Simulation summary

formula & symmetry & theory & result \\
\hline
CrTi3O3N3 & R3 & r2SCAN meta-GGA & largest atomic moment 2.34 μB; magnetisation 0.00 T; lead of parallel spins over the best other order -6.1 meV per magnetic atom \\
Ru-Al compound RuAl$_{3}$ & P4$_{2}$/mnm & HSE06 hybrid DFT & theoretical band gap 0.48 eV \\
ordered Cd$_{0.25}$Zn$_{0.75}$Te & I$\bar{4}$2m & an optimally tuned hybrid with spin-orbit coupling & theoretical band gap 2.09 eV \\
GaTeI & P3m1 & HSE06+D3 & magnetic moment 0.00 μB per atom \\